Computed values

Crystal & Space group & Case & Functional & Remark & Result \\
\hline
Hg₂ZnSTe₂(100) & I4̄m2 & 10.9 Å slab & mBEEF & doubtful: it includes the strain energy of another functional's geometry & surface formation energy 0.2 J m-2 \\
La₈Ir₅Ni & I4̄ & - & r2SCAN & - & N(E) within ~0.4 eV of E_F 0.529 states/eV per atom \\
PdIn & Pm3̄m & Fe-on-Pd substitution, doped with 12.5% iron & PBEsol & - & a 3.234 Å; average nearest-neighbor distance at the 8-coordinate dopant site 2.770 Å; ΔV_atom/V_atom -1.192 % \\
Tl₂MnSnTe₄ & I4̄2m & neutral Sn vacancy, supercell of 32 atoms & r2SCAN & not the ground state & computed maximum gap around the Fermi energy 0.280 eV; computed energy gap between occupied and unoccupied states 0.000 eV \\
HfTaC2 & P4/nmm & - & HSE03 & - & computed electronic band gap 0.0 eV \\
Ru2Si & Pnma & Ni substituting for Si, 1 in 8 & r2SCAN & - & ΔE_sub 2.2 eV \\
Ag₅In & R32 & Cd-on-In substitution, on 1 of 4 sublattice sites & PBEsol & - & ΔE_sub 0.0 eV \\
Ti3GaAl2 & - & (100) film, about 8 Å thick ({112} on the underlying tetragonal axes), with Sn for the outermost Al & PBEsol & - & N(E) within ~0.2 eV of E_F 0.990 states/eV per atom \\
SrLaAgSTe₂ & Cmcm & - & rVV10 & - & computed maximum gap around the Fermi energy 1.056 eV; computed energy gap between occupied and unoccupied states 1.056 eV \\
C54 TiSi2 & Fddd & Pt substituting for Ti, 1 in 12 & r2SCAN & - & a 4.753 Å; b 8.260 Å; c-axis length 8.524 Å; average nearest-neighbor distance at the 10-coordinate dopant site 2.740 Å; ΔV_atom/V_atom -0.091 % \\
ZrF₄ & Ccce & ultrathin sheet, 2L & r2SCAN+D3(BJ) & - & electron affinity (EA) 4.1 eV \\
CaGa₄O₇ & C2/c & C-on-O substitution (site 2 of 4), doped with 7.14% carbon & HSE06 & - & a 13.05 Å; b 9.346 Å; c-axis length 5.640 Å; average nearest-neighbor distance at the 2-coordinate dopant site 1.927 Å; ΔV_atom/V_atom 2.239 % \\
CaSc₂Pd₂(100) & P4/mbm & 11.7 Å slab & r2SCAN+SOC & doubtful: it includes the strain energy of another functional's geometry & surface formation energy 1.1 J m-2 \\
Ti₄Rh₅Al(110) & P4/mmm & 6.2 Å slab & BEEF-vdW & - & N(E) within ~0.2 eV of E_F 0.955 states/eV per atom \\
TiRhCu₂(100) & I4/mmm & 5.3 Å slab & rMS-RPBEl & - & N(E) within ~0.2 eV of E_F 0.759 states/eV per atom \\
Sb₂Se & P3̄m1 & Ge-on-Sb substitution (site 3 of 3), on 1 of 24 sublattice sites & r2SCAN+rVV10 & doubtful: it includes the strain energy of another functional's geometry & ΔE_sub 0.4 eV \\
Ru₃Co₅Si₈ & R3 & Pt-on-Co substitution (next to 7 Si), on 1 of 10 sublattice sites & r2SCAN & - & electron spin polarization in an energy window around E_F -34.93 %; net magnetic moment of the simulation cell (spin only) 5.007 Bohr magnetons; maximum site-projected spin moment 0.922 Bohr magnetons \\
pyrite-type SnO₂ & Pa3̄ & Pb-on-Sn substitution, on 1 of 8 sublattice sites & TM & - & computed energy gap between occupied and unoccupied states 0.747 eV \\
NbCoAl & I4mm & - & HSE03 & - & N(E) within ~0.4 eV of E_F 0.375 states/eV per atom; electron spin polarization in an energy window around E_F -10.44 %; maximum site-projected spin moment 1.715 Bohr magnetons \\
Nb₃CN₂ & P6̄2m & - & PET-OMAD-S (machine-learned potential) & - & formation enthalpy -1.0 eV atom⁻¹ \\
K₂VCl₃F & Immm & Se-on-Cl substitution (next to 1 V), on 1 of 15 sublattice sites & HSE06 & not the ground state & ΔE_sub 2.0 eV \\
Cd₂HgSe₂Te & Cm & As-on-Se substitution (site 3 of 4), on 1 of 12 sublattice sites & HSE06 & - & computed maximum gap around the Fermi energy 0.741 eV; computed energy gap between occupied and unoccupied states 0.000 eV \\
TbPt2In & P63/mmc & (10-10) surface, 3.9 Å film & PBEsol & - & N(E) within ~0.2 eV of E_F 2.493 states/eV per atom; electron spin polarization in an energy window around E_F -80.08 %; maximum site-projected spin moment 5.734 Bohr magnetons \\
β-ZrSi & - & Ge-on-Si substitution, on 1 of 12 sublattice sites & PBEsol & - & ΔE_sub 0.3 eV \\